{"formula": "2H-Si", "case": "(0001) plane strained biaxially by +1.5%", "xc": "SCC-DFTB (tight binding)", "calculated direct band gap [eV]": 1.067, "lab value": "unstrained Si (phase not stated): smallest direct gap 3.4 eV (4 K)"}
{"formula": "InGaO3", "sg": "R-3", "xc": "HSE06@PBE", "calculated bandgap energy [eV]": 3.0, "lab value": "InGaO3 (β-Ga2O3 type, C2/m): band gap 3.3 eV (approximate)"}
{"formula": "InGa4AlP6", "sg": "R3", "case": "(0001) plane strained biaxially by +1%", "xc": "r2SCAN+D3(BJ)", "strain energy per atom [meV per atom]": 2.479, "average of the two in-plane principal stresses (tension taken as positive) [GPa]": 1.907}
{"formula": "Li2C3", "sg": "C2/m", "xc": "GGA-PBE", "avg. 1NN shell distance (C site) [Å]": 1.721}